formula, system, method, remark, result
fluorine-passivated Si(100)-2×1 surface with one fluorine atom on each dimer atom, "etch step (*Si)2(*SiF)Si• + SF4(g) → (*Si)2(*SiF)SiF + SF3(g) (the dangling bond taking F from SF4), 1.18 nm² cell", HSE06-D3(BJ)//r²SCAN+rVV10 with a ωB97M-V cluster correction, not checked against measurements, "adsorption energy before reaction (negative if bound) -0.11 eV; reaction energy (from the separated reactants to the adsorbed products, before desorption) -1.75 eV"
α-AlF3(01-12) with a single AlF3 ad-unit, "ligand transfer F* + TiCl4 → Cl* + TiFCl3, which hands Cl to the added Al atom (originally bonded to 5 F; already with 1 Cl in place of as many F), 1.92 nm² cell", rev-vdW-DF2//r²SCAN+rVV10, not checked against measurements, "adsorption energy before reaction (negative if bound) -1.26 eV; reaction energy (from the separated reactants to the separated products) 0.30 eV; reaction energy (from the separated reactants to the adsorbed products, before desorption) -1.22 eV; desorption energy of the gaseous product 1.52 eV"